Simulation summary

According to ωB97M-V/SMD//B3LYP-D4 with 12 explicit outer waters, the aqueous species Co(OH)₄²⁻ (tetrahedral, quartet) has a mean total intrinsic atomic orbital charge on the outer waters of -0.84 e.